Within r2SCAN on HSE06 geometries, substitutional Fe on the Hf site (Fe_Hf) in HfZrO₄ in No. 7 (polar orthorhombic phase, Hf and Zr in alternate (001) planes, charge +1, spin 5/2, about C1 symmetry, nucleus: O with 2 Hf at 2.02 to 2.21 Å and 1 Zr at 2.16 Å, 4.0 Å from the atom with the most spin) (remark: a lower, rearranged state exists; in a test radical the isotropic part was over 25% off the all-electron value) is found to have an isotropic ¹⁷O hyperfine coupling a of -3.79 MHz and an axial ¹⁷O hyperfine coupling b (A∥ = a + 2b) of -3.33 MHz.
Na on Al's site in alpha-Al2O3 in R-3c (charge -1, spin 1/2, about C1 symmetry, nucleus: O with 3 Al at 1.87 to 1.96 Å and 1 Na at 2.10 Å, with the most spin) was studied in HSE06, where its isotropic ¹⁷O hyperfine coupling a equals -50.4 MHz, its axial ¹⁷O hyperfine coupling b (A∥ = a + 2b) equals -104 MHz, its quadrupole coupling eQVzz/h of ¹⁷O equals -10.7 MHz, its field-gradient asymmetry η equals 0.22, its net spin on the atom (in its Voronoi cell) equals 0.642 electrons and its net s spin on the atom (in its PAW sphere) equals 0.011 electrons.
Al on Zr's site next to La on Zr's site in monoclinic ZrO2 in P21/c (charge -1, spin 1/2, about C1 symmetry, nucleus: O with 1 O at 2.12 Å and 3 Zr at 2.13 to 2.17 Å, 2.12 Å from the atom with the most spin) was studied in r2SCAN on HSE06 geometries (remark: this charge is never the stable one; in a test radical the isotropic part was over 25% off the all-electron value), where its isotropic ¹⁷O hyperfine coupling a equals -93.7 MHz and its axial ¹⁷O hyperfine coupling b (A∥ = a + 2b) equals -74.7 MHz.
Within r2SCAN on HSE06 geometries, substitutional Os on the Mg site (Os_Mg) in MgO (charge +1, spin 1/2, about D4h symmetry, nucleus: O with 1 Os at 2.07 Å and 5 Mg at 2.13 to 2.16 Å, 2.07 Å from the atom with the most spin, mean of 4 alike) (remark: in a test radical the isotropic part was over 25% off the all-electron value) is found to have an isotropic ¹⁷O hyperfine coupling a of -7.79 MHz and an axial ¹⁷O hyperfine coupling b (A∥ = a + 2b) of -8.78 MHz.
Within HSE06, substitutional Si on the Hf site adjacent to substitutional S on the O site (Si_Hf–S_O) in baddeleyite-type HfO₂ (charge +1, spin 1/2, on the O site with 4 Hf at a mean 2.20 Å, about C1 symmetry, nucleus: O with 3 Hf at 2.04 to 2.14 Å, 5.04 Å from the atom with the most spin) (remark: this charge is never the stable one) is found to have an isotropic ¹⁷O hyperfine coupling a of -3.42 MHz, an axial ¹⁷O hyperfine coupling b (A∥ = a + 2b) of -3.12 MHz, a quadrupole coupling eQVzz/h of ¹⁷O of 0.79 MHz, a field-gradient asymmetry η of 0.53, a net spin on the atom (in its Voronoi cell) of 0.018 electrons and a net s spin on the atom (in its PAW sphere) of 0.001 electrons.
A H interstitial defect adjacent to substitutional Ge on the Y site (Hᵢ–Ge_Y) in cubic Y₂O₃ (charge +1, spin 1/2, on the Y site with 6 O at a mean 2.28 Å, about C1 symmetry, nucleus: O with 1 Ge at 1.85 Å and 3 Y at 2.33 to 2.54 Å, 1.85 Å from the atom with the most spin) was studied in r2SCAN on HSE06 geometries (remark: this charge is never the stable one; in a test radical the isotropic part was over 25% off the all-electron value), where its isotropic ¹⁷O hyperfine coupling a equals -71.5 MHz and its axial ¹⁷O hyperfine coupling b (A∥ = a + 2b) equals -20.3 MHz.
Within PBEsol on HSE06 geometries, Zr on Si's site next to interstitial O in α-quartz SiO2 in P3221 (charge +1, spin 1/2, about C1 symmetry, nucleus: O with 1 Si at 1.61 Å and 1 Zr at 1.92 Å, 2.63 Å from the atom with the most spin) is found to have an isotropic ¹⁷O hyperfine coupling a of -2.61 MHz, an axial ¹⁷O hyperfine coupling b (A∥ = a + 2b) of -5.56 MHz, a quadrupole coupling eQVzz/h of ¹⁷O of -2.36 MHz and a net spin on the atom (in its Voronoi cell) of 0.033 electrons.
Substitutional Y on the Ti site (Y_Ti) in rutile TiO₂ in No. 136 (charge 0, spin 1/2, about C1 symmetry, nucleus: O with 3 Ti at 1.94 to 2.00 Å, 2.76 Å from the atom with the most spin) was studied in HSE06, where its isotropic ¹⁷O hyperfine coupling a equals -5.10 MHz, its axial ¹⁷O hyperfine coupling b (A∥ = a + 2b) equals -3.79 MHz, its net spin on the atom (in its Voronoi cell) equals 0.020 electrons, its net s spin on the atom (in its PAW sphere) equals 0.001 electrons and its net p spin on the atom (in its PAW sphere) equals 0.018 electrons.
Substitutional Si on the La site adjacent to substitutional Ge on the La site (Si_La–Ge_La) in hexagonal La₂O₃ (charge +1, spin 1/2, about C1 symmetry, nucleus: O with 1 Ge at 1.80 Å and 3 La at 2.51 to 2.72 Å, 1.8 Å from the atom with the most spin, mean of 2 alike) was studied in HSE06 (remark: this charge is never the stable one), where its isotropic ¹⁷O hyperfine coupling a equals -40.2 MHz, its axial ¹⁷O hyperfine coupling b (A∥ = a + 2b) equals -16.8 MHz, its quadrupole coupling eQVzz/h of ¹⁷O equals -5.19 MHz, its field-gradient asymmetry η equals 0.18, its net spin on the atom (in its Voronoi cell) equals 0.097 electrons and its net s spin on the atom (in its PAW sphere) equals 0.005 electrons.
Within PBEsol on HSE06 geometries, Mg on Ge's site in alpha-quartz GeO2 in P3121 (charge +1, spin 3/2, about C2 symmetry, nucleus: O with 2 Ge at 1.73 to 1.75 Å, 2.68 Å from the atom with the most spin, mean of 2 alike) (remark: a lower, rearranged state exists; the ground state is unsure) is found to have an isotropic ¹⁷O hyperfine coupling a of -0.68 MHz, an axial ¹⁷O hyperfine coupling b (A∥ = a + 2b) of -5.74 MHz, a quadrupole coupling eQVzz/h of ¹⁷O of -6.30 MHz and a net spin on the atom (in its Voronoi cell) of 0.104 electrons.
Within r2SCAN on HSE06 geometries, Mo on Ga's site in β-Ga2O3 in C2/m (charge +1, spin 1, on the Ga site with 6 O at a mean 2.00 Å, about C1 symmetry, nucleus: O with 2 Ga at 1.84 to 1.96 Å and 1 Mo at 2.03 Å, 2.03 Å from the atom with the most spin) (remark: in a test radical the isotropic part was over 25% off the all-electron value) is found to have an isotropic ¹⁷O hyperfine coupling a of -7.17 MHz and an axial ¹⁷O hyperfine coupling b (A∥ = a + 2b) of -3.71 MHz.
Substitutional Ir on the Ti site (Ir_Ti) in tetragonal SrTiO₃ (charge 0, spin 1/2, about C1 symmetry, nucleus: O with 1 Ir at 1.96 Å, 1 Ti at 1.99 Å and 2 Sr at 2.67 Å, 1.96 Å from the atom with the most spin) was studied in r2SCAN on HSE06 geometries (remark: some of the distortion may be the host's own; in a test radical the isotropic part was over 25% off the all-electron value), where its isotropic ¹⁷O hyperfine coupling a equals -10.9 MHz and its axial ¹⁷O hyperfine coupling b (A∥ = a + 2b) equals -13.9 MHz.